DFT results

With HSE06 ΔSCF on r2SCAN+rVV10 geometries, we obtain for a C atom (bonded to 3 H and C; one of 2 alike) of intact adsorbed iPrOH on fluorinated wurtzite ZnO(10-10), with 11.9 F per nm² (coverage 0.75 per nm²) (remark: not checked against measurements; the surface is metastable, as it has a lower form; a bond of the surface opens) a core-level C 1s binding-energy shift relative to C bonded to 3 H and C in gaseous iPrOH, a mean over 2 such atoms of 0.54 eV.
With harmonic transition-state theory on rev-vdW-DF2, we obtain for the reaction SiH3N(CH3)2* → N(CH3)2* + SiH3* on Si-terminated MnP-type RhSi(011) (axes b < a < c) precovered with 7.6 Cl per nm² (A = 1.58 nm²) (remark: this method missed its lab check on clean surfaces' barriers; any barrier to entering the layer is left out; may be too fast, as any rise to the separated fragments isn't counted) a log10 of the reactive uptake coefficient at 300 °C, excluding site blocking by the layer of -2.2.
With PBEsol on r2SCAN+rVV10 geometries, we obtain for (001)-oriented polar orthorhombic ZrO<sub>2</sub> (space group Pca2_1) between short-circuited zirconium-terminated ZrN(111) electrodes (abrupt monodomain MFM stack, ferroelectric of 8 cation layers, rs-ZrN strained to its lattice, P with respect to cubic fluorite) (remark: the same calculation in r2SCAN+rVV10 missed its lab check; the electrode is strained by up to 6.2%; a band edge is near the Fermi level in r2SCAN+rVV10, so carriers may spill into the film; electrons in the film probably pin an interface's barrier; includes any change in the interface's bonding) a change in electron Schottky barrier height on polarization reversal (P away from minus toward the electrode) of 0.49 eV.
Calculations on *C<sub>2</sub>H<sub>5</sub> → *CH<sub>3</sub>CH + *H over Ir(100) with optB88-vdW//rev-vdW-DF2 (remark: not checked against measurements) yield an energy change of the surface reaction, each species adsorbed on its own of -0.41 eV.